LaZnGa (space group C2/m)
functional: PBEsol
density of states within about 0.2 eV of the Fermi level: 0.489 states/eV per atom
shear modulus (Hill average): 43.05 GPa
Young's modulus (Hill average): 105.0 GPa
energy relative to the Imm2 structure: -4.27 meV/atom
Poisson's ratio (Hill average): 0.220
longitudinal speed of sound in a polycrystal: 4.136 km/s